rhombohedral ScInO(11$\bar{2}$0) slab (R$\bar{3}$m), t$_{film}$ = 10.3 Å / MACE-MPA-0 (machine-learned potential) / surface energy σ 0.77 J/m^2
monoclinic Ca$_3$Pt$_4$Si$_2$(010) slab (C2/m), t$_{film}$ = 4.2 Å / DFT-HSE06 / calculated energy band gap 0.00 eV
hexagonal MnCo$_3$(11$\bar{2}$0) slab (P$\bar{6}$m2), t$_{film}$ = 3.7 Å / DFT-HSE06 (remark: doubtful: the cells may differ in a second way, such as a distortion that only some of them made, so their differences needn't come from the stated change) / largest single-site spin moment (m$_{max}$) 4.172 Bohr magnetons
YScIr (P-62m) / vdW-DF-C09 / mean density of states in a window of roughly ±0.2 eV centred on E$_F$ 1.248 states/eV per atom
MgSc2ZrO (P4/mmm), neutral Sc vacancy, 40-atom cell / DFT-r2SCAN / mean density of states in a window of roughly ±0.4 eV centred on E$_F$ 0.623 states/eV per atom
monoclinic SnGe (Cm) / HSEsol / mean density of states in a window of roughly ±0.4 eV centred on E$_F$ 0.041 states/eV per atom
tetragonal NiAlNO(100) slab (P4/nmm), t$_{film}$ = 7.1 Å / DFT-PBEsol / average nearest-neighbour interatomic distance 1.858 Å / film thickness (nucleus to nucleus) 5.614 Å / min. internuclear distance 1.842 Å
monoclinic Zr$_2$TiS$_6$ (C2/m) / rVV10 (remark: doubtful) / m$_e$* 0.78 mₑ